DFT-r2SCAN gives Al1 C2 Nb3 (space group P6₃/mmc) a volume of 13.4 Å³ per atom. DFT-PBE predicts that Co1 Fe1 Mn2 (space group F4̄3m) has a volume of 11.4 Å³ per atom. DFT-r2SCAN gives Bi1 Ga1 Ge2 Se5 (space group P3m1) a computed smallest direct gap of 0.547 eV. rVV10 gives L1₁-ordered PtCu (at p = 12 GPa) a density of states N(E) averaged over approximately E_F ± 0.2 eV of 0.428 states/eV per atom and an average Fermi velocity of 7.375 10⁵ m/s.